Calculated properties

We ran DFT-r2SCAN on monoclinic RhSrBaO3 (C2/m, No. 12) and found that its rms displacement at 298 K (Rh, a) is 0.065 Å, its rms displacement at 298 K (Rh, b) is 0.059 Å, its rms displacement at 298 K (Rh, c) is 0.074 Å, its rms displacement at 298 K (O, a) is 0.083 Å, its rms displacement at 298 K (O, b) is 0.081 Å and its rms displacement at 298 K (O, c) is 0.104 Å. We ran DFT-r2SCAN on orthorhombic MgF2 (Pbcn, No. 60) and found that its rms displacement at 298 K (Mg, a) is 0.078 Å, its rms displacement at 298 K (Mg, b) is 0.077 Å, its rms displacement at 298 K (Mg, c) is 0.074 Å, its rms displacement at 298 K (F, a) is 0.091 Å, its rms displacement at 298 K (F, b) is 0.089 Å and its rms displacement at 298 K (F, c) is 0.086 Å. We ran r2SCAN+rVV10 on rhombohedral InYSeS (R3m, No. 160) and found that its rms displacement at 298 K (S, c) is 0.114 Å and its rms displacement at 298 K (S, perpendicular to c) is 0.110 Å. When orthorhombic HfY3N4 (Cmmm, No. 65) is calculated with DFT-r2SCAN, the rms displacement at 298 K (Y, a) is 0.055 Å, the rms displacement at 298 K (Y, b) is 0.055 Å, the rms displacement at 298 K (Y, c) is 0.054 Å, the rms displacement at 298 K (Hf, a) is 0.056 Å, the rms displacement at 298 K (Hf, b) is 0.056 Å and the rms displacement at 298 K (Hf, c) is 0.060 Å. When HfGa2 (I41/amd) is calculated with DFT-r2SCAN, the rms displacement at 298 K (Hf, c) is 0.064 Å, the rms displacement at 298 K (Hf, perpendicular to c) is 0.067 Å, the rms displacement at 298 K (Ga, c) is 0.084 Å and the rms displacement at 298 K (Ga, perpendicular to c) is 0.083 Å. When Zn2SiO4-III (Pnma, No. 62) is calculated with DFT-r2SCAN, the rms displacement at 298 K (Zn, a) is 0.091 Å, the rms displacement at 298 K (Zn, b) is 0.081 Å, the rms displacement at 298 K (Zn, c) is 0.086 Å, the rms displacement at 298 K (Si, a) is 0.072 Å, the rms displacement at 298 K (Si, b) is 0.074 Å and the rms displacement at 298 K (Si, c) is 0.071 Å. When sanbornite (BaSi2O5) is calculated with DFT-r2SCAN, the rms displacement at 298 K (Ba, a) is 0.085 Å, the rms displacement at 298 K (Ba, b) is 0.091 Å, the rms displacement at 298 K (Ba, c) is 0.104 Å, the rms displacement at 298 K (Si, a) is 0.078 Å, the rms displacement at 298 K (Si, b) is 0.073 Å and the rms displacement at 298 K (Si, c) is 0.082 Å. When Ba2Sc2O5 (P4/mmm) is calculated with DFT-r2SCAN, the rms displacement at 298 K (Ba, c) is 0.117 Å, the rms displacement at 298 K (Ba, perpendicular to c) is 0.086 Å, the rms displacement at 298 K (Sc, c) is 0.065 Å, the rms displacement at 298 K (Sc, perpendicular to c) is 0.071 Å, the rms displacement at 298 K (O, c) is 0.132 Å and the rms displacement at 298 K (O, perpendicular to c) is 0.095 Å. We ran r2SCAN+rVV10 on orthorhombic Cu2BaTe2 (Pnma, No. 62) and found that its rms displacement at 298 K (Te, a) is 0.106 Å, its rms displacement at 298 K (Te, b) is 0.103 Å and its rms displacement at 298 K (Te, c) is 0.096 Å. When monoclinic Dy3LaS6 (P2_1/m, No. 11) is calculated with DFT-r2SCAN, the rms displacement at 298 K (La, a) is 0.085 Å, the rms displacement at 298 K (La, b) is 0.076 Å, the rms displacement at 298 K (La, c) is 0.086 Å, the rms displacement at 298 K (Dy, a) is 0.089 Å, the rms displacement at 298 K (Dy, b) is 0.083 Å and the rms displacement at 298 K (Dy, c) is 0.085 Å. We ran DFT-r2SCAN on monoclinic NbYO4 (P2/c, No. 13) and found that its rms displacement at 298 K (Y, a) is 0.063 Å, its rms displacement at 298 K (Y, b) is 0.065 Å, its rms displacement at 298 K (Y, c) is 0.063 Å, its rms displacement at 298 K (Nb, a) is 0.058 Å, its rms displacement at 298 K (Nb, b) is 0.062 Å and its rms displacement at 298 K (Nb, c) is 0.055 Å. We ran DFT-r2SCAN on Sn2P2S6 (P21/c) and found that its rms displacement at 298 K (Sn, a) is 0.153 Å, its rms displacement at 298 K (Sn, b) is 0.176 Å, its rms displacement at 298 K (Sn, c) is 0.207 Å, its rms displacement at 298 K (P, a) is 0.104 Å, its rms displacement at 298 K (P, b) is 0.124 Å and its rms displacement at 298 K (P, c) is 0.132 Å.